When Be3AlTi4N7 (P3m1) is calculated with PBEsol, the modulus of rigidity (G) is 171 GPa and the modulus of elasticity is 418 GPa. When LiScSe$_{2}$ (I4$_{1}$/amd) (no spin) is calculated with r2SCAN, the modulus of rigidity (G) is 39.4 GPa and the modulus of elasticity is 95.3 GPa. When In$_{3}$Na$_{2}$ScTe$_{6}$ (R-3m) is calculated with r2SCAN+rVV10, the modulus of rigidity (G) is 21 GPa and the modulus of elasticity is 53 GPa. We ran r2SCAN+rVV10 on GeNiS (Pca2$_{1}$) and found that its modulus of rigidity (G) is 88 GPa and its modulus of elasticity is 216 GPa. We ran r2SCAN+rVV10 on orthorhombic beryllium silicon nitride (Pna2$_{1}$) and found that its modulus of rigidity (G) is 188 GPa and its modulus of elasticity is 447 GPa. When PtS$_{4}$Se$_{4}$Sn$_{3}$ (R-3m) is calculated with r2SCAN+rVV10, the modulus of rigidity (G) is 22 GPa and the modulus of elasticity is 55 GPa. When pyrite-type copper diselenide is calculated with r2SCAN, the modulus of rigidity (G) is 29 GPa and the modulus of elasticity is 77 GPa. When In$_{3}$Se$_{4}$ (Fd-3m) is calculated with r2SCAN, the modulus of rigidity (G) is 11 GPa and the modulus of elasticity is 31 GPa.